amorphous InGaO_x (In/Ga = 1/5), O atom (bonded to 3 Ga; 2.72 Å from the defect) at an O vacancy holding one H (charge +1; as H on metal; the missing O was bonded to 3 Ga; nearest metals Ga at 1.8 Å, Ga at 2.0 Å, Ga at 2.1 Å, Ga at 3.1 Å and Ga at 3.6 Å) by LAK on r2SCAN geometries (remark: such values missed their lab check; a learned potential made the glass) → ¹⁷O quadrupole coupling C_Q (eQV_zz/h) 4.77 MHz
A-type La2O3, complex of a La vacancy defect and N replacing O, charge +4, at a 4-fold site of O, C1 symmetry, atom: the defect's N, with 3 O and 2 La as neighbours by DFT (r2SCAN) → ω_E (stiffest axis, all other atoms clamped) 1240 cm-1, second-highest vibrational wavenumber from the single-atom partial Hessian (all other atoms frozen) 1134 cm-1, lowest vibrational wavenumber from the single-atom partial Hessian (all other atoms frozen) 702 cm-1
amorphous InGaZnO4 slab bearing 6.9 OH per square nanometer of surface, band of the bend of OH bonded to Ga (the lower in wavenumber of 2 such; one mode per cell) at the reacting site before the step O-H* + O-AlMe2* → (O)2AlMe* + CH4 (earlier: AlMe3 monomer binds at O-H and loses Me as CH4), cell area 1.2 nm² by DFT-PBEsol (remark: not checked against measurements; one small patch, and a learned potential made the glass; rough, from few k-points) → sum of the two in-plane components of the infrared intensity per cell 200 km/mol
platinum replacing one host atom in the outermost plane of the ruthenium (10-11) surface by rev-vdW-DF2 (remark: this method missed its lab check on pure metals) → substitution energy E_sub (Pt on the Ru site, elemental solid reference states) -0.83 eV, segregation energy ΔE_seg referenced to a like site 4.4 Å beneath the surface (negative values favour this site) -0.81 eV